Computed values

formula, space group, theory, volume [Å³/atom]
tetragonal AgCuN₄P₂, I4̄, HSE06+D3, 10